Calculated properties

Q: What does PET-OMat-S+D3(BJ) (machine-learned potential) give for Ga4AlP2As3 [R3m, No. 160]?
A: The Hill shear modulus is 42.41 GPa, the VRH-averaged elastic modulus E is 106.6 GPa, the C11 is 137.8 GPa, the C12 is 44.93 GPa, the C13 is 36.10 GPa and the C33 is 147.7 GPa.

Q: What does DFT-PBE give for GdFe2Sb2(1 0 1) [I4/mmm, No. 139] (3.8 Å slab)?
A: The largest local magnetic moment (spin contribution) is 6.703 μB.

Task: estimate the DFT-PBEsol result for a neutral Se interstitial in trigonal Se [P3221] (27-atom cell).
Answer: max. displacement of host atoms 1.352 angstrom

Q: What does vdW-DF-cx give for a neutral Se vacancy in Cd4TeSe3 [P-43m] (32-atom cell, from the pure elements) (remark: doubtful: it includes the strain energy of another functional's geometry)?
A: The E_f is 2.40 eV.

Task: estimate the DFT (LDA) result for Ge3C(11-20) [P3m1, No. 156] (8.9 Å slab).
Answer: mean distance to the closest neighbouring atom 2.123 angstrom, film thickness measured between the outermost atomic centers 8.739 angstrom and smallest interatomic separation 1.857 angstrom

Q: What does HSE06@PBE give for a film, in (0001) orientation, of Ge3N4 (~8 Å thick)?
A: The calculated Eg is 1.86 eV.

Task: estimate the DFT (LDA) result for a film, in (111) orientation, of Ta (thickness ~10 Å, Fe replacing the outermost Ta atoms).
Answer: magnetization M 0.19 μB per atom

Task: estimate the r2SCAN+SOC result for the (010) surface of PtNiSi2 [Pmc21] (17.6 Å film).
Answer: mean density of states in a window of roughly ±0.2 eV centred on EF 0.411 states/eV per atom

Task: estimate the DFT-PBEsol result for fluorite-type CoSi2(1 1 1) [Fm-3m, No. 225] (15.3 Å slab).
Answer: surface energy per unit area 1.73 J m-2

Q: What does WC give for wurtzite ZnS(10-10) [P63mc, No. 186] (13.1 Å slab)?
A: The calculated minimum direct band gap is 2.486 eV.
Experimentally, bulk ZnS (2H, P63mc) has a band gap of 3.91 eV (2 K, gap at Gamma).

Q: What does DFT-r2SCAN give for arsenic incorporated on the germanium sublattice in ThRu2Ge2 [I4/mmm, No. 139] (1/10 substitution)?
A: The mean density of states in a window of roughly ±0.4 eV centred on EF is 0.423 states/eV per atom.

Q: What does WC give for aluminum incorporated on the silicon sublattice in H2ZnSiO4 [Pm, No. 6] (1/4 substitution) (remark: doubtful: it includes the strain energy of another functional's geometry)?
A: The energy of substitution is 0.40 eV.

Q: What does DFT-PBEsol give for Hf2NbTi2C5 [Imm2, No. 44]?
A: The formation energy from the elements is -0.89 eV per atom.

Task: estimate the DFT-r2SCAN result for a film, in (001) orientation, of InGaBi2 (thickness ~15 Å, Sb replacing the outermost Bi atoms).
Answer: vacuum work function 4.98 eV

Q: What does PET-OMAD-S (machine-learned potential) give for the neutral vanadium vacancy in AlB2-type VB2 [P6/mmm, No. 191] (supercell size: 24 atoms, chemical potential limit: B-rich)?
A: The E_f is 0.36 eV.

Q: What does DFT-PBEsol give for Au3AgIn [P3m1, No. 156] (remark: doubtful: the k-mesh, or the interpolation on it, may be too coarse)?
A: The mean density of states in a window of roughly ±0.2 eV centred on EF is 0.333 states/eV per atom.

Task: estimate the DFT-PBEsol result for the neutral platinum vacancy (next to 12 Pt) in OsPt4 [R-3m, No. 166] (supercell of 35 atoms).
Answer: mean density of states in a window of roughly ±0.4 eV centred on EF 1.127 states/eV per atom

Task: estimate the DFT-PBEsol result for a neutral Si-on-Ni antisite in CoNiSi4 [R-3m] (24-atom cell).
Answer: mean density of states in a window of roughly ±0.4 eV centred on EF 0.266 states/eV per atom

Q: What does revPBE give for a neutral Mg vacancy (next to 1 S and 3 Se) in Mg2SSe [R3m] (32-atom cell)?
A: The total spin moment ms of the cell is 2 μB and the largest local magnetic moment (spin contribution) is 0.266 μB.

Q: What does DFT (LDA) give for the neutral selenium vacancy in Sn2S3Se [P3m1, No. 156] (24-atom supercell, elemental reference states)?
A: The E_f is 1.44 eV.

Q: What does AM05 give for neutral silicon on the germanium site (site 1 of 6) in Ge3Si4 [P1, No. 1] (supercell size: 28 atoms, chemical potential limit: Si-rich) (remark: doubtful: it includes the strain energy of another functional's geometry)?
A: The E_f is 0.02 eV.

Q: What does PET-OMat-S (machine-learned potential) give for the neutral bromine vacancy in K5Cl3Br2 [C2/m, No. 12] (30-atom supercell, elemental reference states)?
A: The E_f is 4.03 eV.

Task: estimate the vdW-DF-cx result for theta-Al2O3(1 1 0) (11.4 Å slab) (remark: doubtful: it includes the strain energy of another functional's geometry).
Answer: surface energy per unit area 2.57 J m-2
Experiment gives Al2O3 (phase not stated) a mean surface energy of 0.905 J/m² (polycrystal).

Q: What does DFT-r2SCAN give for chlorine incorporated on the boron sublattice (site 1 of 2) in TaNbB2 [Amm2, No. 38] (12.5% Cl substitution)?
A: The mean density of states in a window of roughly ±0.4 eV centred on EF is 0.364 states/eV per atom.

Task: estimate the PBE0@PBE result for a free-standing 2D crystal of Bi2Sb2SeSTe4.
Answer: calculated largest eigenvalue gap in the neighborhood of the Fermi level 1.796 eV and calculated HOMO-LUMO gap 1.796 eV

Task: estimate the optB86b-vdW result for nitrogen incorporated on the oxygen sublattice (site 1 of 6) in NbV3O8 [Pmm2, No. 25] (12.5% N substitution).
Answer: mean density of states in a window of roughly ±0.4 eV centred on EF 0.354 states/eV per atom, spin polarization near the Fermi level 18.68 %, total spin moment ms of the cell 0.766 μB and largest local magnetic moment (spin contribution) 0.623 μB

Task: estimate the RPBE result for a (010) film of YScInN3 (about 7 Å thick (on the ordered crystal's own axes), with Lu for the outermost Y).
Answer: IP 3.89 eV

Q: What does Stillinger-Weber (force field) give for Cd8SeSTe6 [Cm, No. 8]?
A: The incompressibility is 46 GPa.

Task: estimate the DFT-PBEsol result for Mo2N [R-3m, No. 166].
Answer: mean density of states in a window of roughly ±0.2 eV centred on EF 0.574 states/eV per atom and average Fermi velocity 4.096 10⁵ m/s

Q: What does DFT-PBEsol give for a film, in (110) orientation, of InAs (thickness ~9 Å, N replacing the outermost As atoms)?
A: The EA is 4.70 eV.

Q: What does PBE+D3 give for β-NaFeO2-type ZnGeN2(1 0 0) (13.8 Å slab)?
A: The IP is 5.22 eV.

Task: estimate the DFT-PBEsol result for SnGe [P3m1, No. 156].
Answer: length of lattice vector a 4.316 angstrom and c-axis length 14.22 angstrom